Calculated properties

According to r²SCAN with HSE06 band edges, Mg(Al) in Al2GeSe (I-42d) has a unpaired electrons (charge +1) of 0.00, a unpaired electrons (charge 0) of 1 and a unpaired electrons (charge -1) of 0.00.

According to DFT-r2SCAN, the (001) facet of Y3Mg2Ir2PtZn (Amm2) (terminated by a half-occupied layer of Zn, with 2 Mg beneath) has a work function of 3.68 eV.

At the DFT-r2SCAN level, the (10-11) facet of SmIr3B2 (P6/mmm) (Ir-terminated, with B beneath) shows a work function of 4.41 eV.

At the DFT-r2SCAN level, the (100) facet of Ca7Ni4Sn13 (P4/m) (Sn-terminated, with CaSn beneath) shows a work function of 4.36 eV.